1. isolated Cl⁰–Rb⁰ atom pair, lowest-energy spin-unrestricted solution found: scalar-relativistic r2SCAN ⟨S²⟩ value at R = 1.1 Å 2.00, ⟨S²⟩ value at R = 1.2 Å 0.00, ⟨S²⟩ value at R = 1.3 Å 0.00, ⟨S²⟩ value at R = 1.4 Å 2.00, ⟨S²⟩ value at R = 1.5 Å 2.00, ⟨S²⟩ value at R = 1.6 Å 0.00